Simulation summary

4-layer stack of InSe in AbbA BccB AbbA BccB stacking, site letters run upward through the stack, cations lowercase and anions uppercase | DFT-LDA (remark: not checked against measurements) | lattice constant (fixed at the lone layer's) 3.951 Å | electrostatic potential step (vacuum above minus below) -12.6 mV | out-of-plane 2D polarization (positive upward) -0.112 pC/m
5-layer stack of WS2 in AbA CaC BcB AbA BaB stacking, site letters run upward through the stack, cations lowercase and anions uppercase | rev-vdW-DF2 (remark: not checked against measurements) | lattice constant (fixed at the lone layer's) 3.170 Å | interlayer binding energy (per interface) 22.63 meV/Å² | electrostatic potential step (vacuum above minus below) 183.4 mV | out-of-plane 2D polarization (positive upward) 1.624 pC/m
0°-aligned WSe2 bilayer undergoing interlayer slip from AbA-BcB to AbA-CaC stacking, site letters run upward through the stack, cations lowercase and anions uppercase | DFT-LDA (remark: not checked against measurements) | lattice constant (fixed at the lone layer's) 3.252 Å | change in the electrostatic potential step (vacuum above minus below) 133.5 mV | switchable 2D polarization (half the magnitude of the change in the vertical dipole per area) 0.591 pC/m | sliding barrier 18.60 meV per unit cell | sliding barrier per area 2.030 meV/Å² | peak interlayer shear stress 553 MPa
a 3-layer stack of MoS2 in AbA CaC AcA stacking, sites lettered from the bottom, anions in capitals | r²SCAN+rVV10 | lattice constant (fixed at the lone layer's) 3.171 Å
stack of α-In2Se3-type In2S3 (fourfold side down), α-In2Se3-type In2S3 (fourfold side up) and α-In2Se3-type In2S3 (fourfold side up) (bottom to top) in AbBcA BaCcB CbAaC stacking, site letters run upward through the stack, cations lowercase and anions uppercase | optB86b-vdW (remark: not checked against measurements) | lattice constant (fixed at the lone layer's) 3.882 Å
stack of MoS2, WS2 and WS2 (bottom to top) in AbA CaC BcB stacking, registry given bottom first, anions in caps, strained to a shared lattice constant a | DFT-LDA (remark: not checked against measurements) | lattice constant 3.127 Å | electrostatic potential step (vacuum above minus below) 202.9 mV | out-of-plane 2D polarization (positive upward) 1.797 pC/m
4-layer stack of WSi2N4 in AbBcBbA BcCaCcB CaAbAaC AbBcBbA stacking, site letters run upward through the stack, cations lowercase and anions uppercase | DFT-LDA (remark: not checked against measurements) | lattice constant (fixed at the lone layer's) 2.885 Å | electrostatic potential step (vacuum above minus below) 421.2 mV | out-of-plane 2D polarization (positive upward) 3.729 pC/m
antiparallel bilayer of ZrSe2 on GaSe sliding from AbbA BaC to AbbA CbA stacking, registry given bottom first, anions in caps, strained to a shared lattice constant a | DFT-LDA (remark: not checked against measurements) | lattice constant 3.708 Å | change in the electrostatic potential step (vacuum above minus below) -77.3 mV | switchable 2D polarization (half the magnitude of the change in the vertical dipole per area) 0.342 pC/m | sliding barrier (out of AbbA CbA stacking) 35.52 meV per unit cell | sliding barrier per area (out of AbbA CbA stacking) 2.983 meV/Å² | sliding barrier (out of AbbA BaC stacking) 3.93 meV per unit cell
5-layer stack of BN in Ab Ca Ac Cb Bc stacking, site letters run upward through the stack, cations lowercase and anions uppercase | rev-vdW-DF2 (remark: not checked against measurements) | lattice constant (fixed at the lone layer's) 2.509 Å | interlayer binding energy (per interface) 21.24 meV/Å² | electrostatic potential step (vacuum above minus below) 4.8 mV | out-of-plane 2D polarization (positive upward) 0.043 pC/m
3-layer stack of GaS in AbbA BccB CbbC stacking, site letters run upward through the stack, cations lowercase and anions uppercase | rev-vdW-DF2 (remark: not checked against measurements) | lattice constant (fixed at the lone layer's) 3.600 Å | interlayer binding energy (per interface) 15.81 meV/Å² | electrostatic potential step (vacuum above minus below) -16.7 mV | out-of-plane 2D polarization (positive upward) -0.148 pC/m
a bilayer of α-In2Se3 (fourfold side down) on α-In2Se3 (fourfold side up) sliding from AcBbA BcCaB to AcBbA CaAbC stacking, under a vertical pressure of 4 GPa, sites lettered from the bottom, anions in capitals | r²SCAN+rVV10 (remark: not checked against measurements; a layer's own planes slip at some shifts, so it may keep its form only by symmetry) | lattice constant (fixed at the lone layer's) 4.028 Å | change in the electrostatic potential step (vacuum above minus below) 10.7 mV | switchable 2D polarization (half the magnitude of the change in the vertical dipole per area) 0.047 pC/m
a 4-layer stack of MoSe2 in AbA BcB CaC BcB stacking, sites lettered from the bottom, anions in capitals | rev-vdW-DF2 (remark: not checked against measurements) | lattice constant (fixed at the lone layer's) 3.294 Å | interlayer binding energy (per interface) 22.61 meV/Å² | electrostatic potential step (vacuum above minus below) -55.1 mV | out-of-plane 2D polarization (positive upward) -0.488 pC/m
bilayer of PtSSe (S-Pt-Se from the bottom) on H-MoTe2 sliding from AbA BaC to AbA CbA stacking, registry given bottom first, anions in caps, strained to a shared lattice constant a | optB86b-vdW (remark: not checked against measurements) | lattice constant 3.569 Å | change in the electrostatic potential step (vacuum above minus below) -118.9 mV | switchable 2D polarization (half the magnitude of the change in the vertical dipole per area) 0.526 pC/m
stack of two antiparallel SnSe2 monolayers slipping from the AbC AcB to the AbC BaC stacking sequence, at 4 GPa vertical pressure, sites listed from the bottom up, capitals for anions | rev-vdW-DF2 (remark: not checked against measurements) | lattice constant (fixed at the lone layer's) 3.838 Å | change in the electrostatic potential step (vacuum above minus below) -111.2 mV | switchable 2D polarization (half the magnitude of the change in the vertical dipole per area) 0.492 pC/m | 2D elastic constant C11 of one layer 62.0 N/m | 2D elastic constant C12 of one layer 14.7 N/m
8-layer stack of H-MoTe2 in AbA BcB CaC AbA BcB CaC AbA BcB stacking, site letters run upward through the stack, cations lowercase and anions uppercase | rev-vdW-DF2 (remark: not checked against measurements) | lattice constant (fixed at the lone layer's) 3.523 Å | interlayer binding energy (per interface) 22.88 meV/Å² | electrostatic potential step (vacuum above minus below) -407.0 mV | out-of-plane 2D polarization (positive upward) -3.604 pC/m
parallel bilayer of CdI2-type ZnCl2 on H-MoTe2 sliding from AbA BcA to AbA CaB stacking, registry given bottom first, anions in caps, strained to a shared lattice constant a | DFT-LDA (remark: not checked against measurements) | lattice constant 3.465 Å | change in the electrostatic potential step (vacuum above minus below) 34.0 mV | switchable 2D polarization (half the magnitude of the change in the vertical dipole per area) 0.150 pC/m | sliding barrier (out of AbA BcA stacking) 17.84 meV per unit cell | sliding barrier per area (out of AbA BcA stacking) 1.716 meV/Å² | sliding barrier (out of AbA CaB stacking) 3.63 meV per unit cell